MgCN₂ (I-42d), 300 K by r2SCAN meta-GGA -> κph 5.8 W/mK, lattice thermal conductivity at a grain size of 100 nm 4.5 W/mK, lattice contribution to the thermal diffusivity 3.0 mm²/s, anharmonic phonon line width in % of frequency (heat-capacity-weighted average) 1.5
strontium bismuth aluminum oxide (SrBi₂Al₂O₇) (R32), 300 K by r2SCAN meta-GGA -> a-axis lattice thermal conductivity 1.9 W/mK, lattice thermal conductivity κl in the b direction 1.9 W/mK, lattice part of the thermal conductivity along c 1.9 W/mK
Ba₂CdB₆O₁₂ (R-3), 300 K by r2SCAN meta-GGA -> lattice part of the thermal conductivity along c 2.2 W/mK
alpha-quartz BeF₂, 300 K by r2SCAN meta-GGA -> a-axis lattice thermal conductivity 3.0 W/mK, lattice thermal conductivity κl in the b direction 3.0 W/mK, lattice part of the thermal conductivity along c 5.5 W/mK
tavorite-type Fe(SO₄)F (C2/c), 600 K by r²SCAN+U -> a-axis lattice thermal conductivity 3.6 W/mK, lattice thermal conductivity κl in the b direction 1.4 W/mK, lattice part of the thermal conductivity along c 3.1 W/mK
RbBO₂ (R-3c), 300 K by r2SCAN meta-GGA -> a-axis lattice thermal conductivity 0.93 W/mK, lattice thermal conductivity κl in the b direction 0.93 W/mK, lattice part of the thermal conductivity along c 0.67 W/mK
KVO2(SO4) (P212121), at 300 K by r2SCAN meta-GGA -> a-axis lattice thermal conductivity 1.6 W/mK
Ba₃P₄O₁₃ (P-1), 300 K by r2SCAN meta-GGA -> a-axis lattice thermal conductivity 0.73 W/mK, lattice part of the thermal conductivity along c 0.84 W/mK
Fe2SiO4 (R-3), at 600 K by r²SCAN+U -> κph 4.9 W/mK, isotopically pure lattice thermal conductivity 4.9 W/mK, lattice thermal conductivity at a grain size of 100 nm 4.2 W/mK, lattice contribution to the thermal diffusivity 1.3 mm²/s, anharmonic phonon line width in % of frequency (heat-capacity-weighted average) 3.5, force from third-order IFCs as % of that from second-order IFCs at classical thermal displacements 21
MnTi(SO₄)₃ (R3c), 300 K by r²SCAN+U -> a-axis lattice thermal conductivity 1.6 W/mK, lattice thermal conductivity κl in the b direction 1.6 W/mK, lattice part of the thermal conductivity along c 2.8 W/mK
Li2C2 (Immm), at 300 K by r2SCAN meta-GGA -> a-axis lattice thermal conductivity 9.4 W/mK, lattice thermal conductivity κl in the b direction 16 W/mK, lattice part of the thermal conductivity along c 9.9 W/mK
KIn(CO₃)₂ (R-3), 300 K by r2SCAN meta-GGA -> a-axis lattice thermal conductivity 3.9 W/mK, lattice thermal conductivity κl in the b direction 3.9 W/mK, lattice part of the thermal conductivity along c 1.4 W/mK
Be2(BO3)F (R-3c), at 600 K by r2SCAN meta-GGA -> κph 7.0 W/mK, isotopically pure lattice thermal conductivity 7.1 W/mK, lattice thermal conductivity at a grain size of 100 nm 6.7 W/mK, lattice contribution to the thermal diffusivity 2.1 mm²/s, anharmonic phonon line width in % of frequency (heat-capacity-weighted average) 3.0
Na₂BO₂(OH) (Pnma), 300 K by r2SCAN meta-GGA -> κph 2.7 W/mK, isotopically pure lattice thermal conductivity 2.7 W/mK, lattice thermal conductivity at a grain size of 100 nm 2.5 W/mK, lattice contribution to the thermal diffusivity 1.1 mm²/s, anharmonic phonon line width in % of frequency (heat-capacity-weighted average) 4.3
CaVP₄O₁₂ (C2/c), 300 K by r²SCAN+U -> κph 2.0 W/mK, isotopically pure lattice thermal conductivity 2.0 W/mK, lattice thermal conductivity at a grain size of 100 nm 1.7 W/mK, lattice contribution to the thermal diffusivity 0.99 mm²/s, anharmonic phonon line width in % of frequency (heat-capacity-weighted average) 2.1
bismuth tantalum oxide (BiTa₇O₁₉) (P-6c2), 300 K by r2SCAN meta-GGA -> lattice part of the thermal conductivity along c 2.7 W/mK
CsMn(CN)3 (Fm-3m), at 600 K by r2SCAN meta-GGA -> κph 2.4 W/mK, isotopically pure lattice thermal conductivity 2.4 W/mK, lattice thermal conductivity at a grain size of 100 nm 2.3 W/mK, lattice contribution to the thermal diffusivity 1.1 mm²/s, anharmonic phonon line width in % of frequency (heat-capacity-weighted average) 4.0
Fe2P2O7 (P21/c), at 300 K by r²SCAN+U -> κph 1.9 W/mK, isotopically pure lattice thermal conductivity 1.9 W/mK, lattice thermal conductivity at a grain size of 100 nm 1.7 W/mK, lattice contribution to the thermal diffusivity 0.76 mm²/s, anharmonic phonon line width in % of frequency (heat-capacity-weighted average) 4.2
Mn2(SO4)3 (R-3), at 600 K by r²SCAN+U -> κph 1.4 W/mK, isotopically pure lattice thermal conductivity 1.4 W/mK, lattice contribution to the thermal diffusivity 0.49 mm²/s, anharmonic phonon line width in % of frequency (heat-capacity-weighted average) 4.1
Cs₃(B₁₂H₁₂)I (R-3m), 300 K by r2SCAN meta-GGA -> a-axis lattice thermal conductivity 0.36 W/mK, lattice thermal conductivity κl in the b direction 0.36 W/mK, lattice part of the thermal conductivity along c 0.37 W/mK
Cs₃B₆H₁₂Se₄Br (P6₃mc), 300 K by r2SCAN meta-GGA -> κph 0.41 W/mK, isotopically pure lattice thermal conductivity 0.41 W/mK, lattice thermal conductivity at a grain size of 100 nm 0.38 W/mK, lattice contribution to the thermal diffusivity 0.31 mm²/s, anharmonic phonon line width in % of frequency (heat-capacity-weighted average) 3.6
Tl₃PO₄ (P6₃), 300 K by r2SCAN meta-GGA -> lattice part of the thermal conductivity along c 1.2 W/mK
UO₂Cl₂ (Pnma), 300 K by r2SCAN meta-GGA -> a-axis lattice thermal conductivity 1.2 W/mK, lattice thermal conductivity κl in the b direction 3.0 W/mK, lattice part of the thermal conductivity along c 1.3 W/mK
CaMnTi(PO4)3 (Cc), at 300 K by r²SCAN+U -> κph 1.6 W/mK, isotopically pure lattice thermal conductivity 1.6 W/mK, lattice thermal conductivity at a grain size of 100 nm 1.5 W/mK, lattice contribution to the thermal diffusivity 0.74 mm²/s, anharmonic phonon line width in % of frequency (heat-capacity-weighted average) 4.0